First-principles data

With LAK with a full core hole on r²SCAN geometries, we obtain for an O atom (neighbours In at 2.07 Å (which has 5 O), In at 2.14 Å (4 O), In at 2.20 Å (6 O); 2.36 Å from the defect) at an O vacancy (charge +2; the missing O was bonded to 4 In; nearest metals In at 2.2 Å, In at 2.5 Å, In at 2.5 Å, In at 2.6 Å and In at 3.1 Å) in amorphous 4:1:1 indium-gallium-zinc oxide (spectrum broadened by 1 eV, photon energies calibrated using the experimental ZnO peak) (remark: such values missed their lab check; a learned potential made the glass) an onset energy of the oxygen K-edge NEXAFS spectrum at the 0.25 Mb level of 531.26 eV, an O K-edge absorption centroid position in the 528–548 eV window of 538.12 eV, a photon energy of the 1st of 4 absorption maxima at the oxygen K edge of 533.8 eV, an O K-edge absorption peak energy (2nd of 4 peaks) of 536.6 eV, a position of the 3rd of 4 oxygen K-edge X-ray absorption peaks of 538.8 eV and a position of the 4th of 4 absorption peaks at the O K edge of 546.9 eV.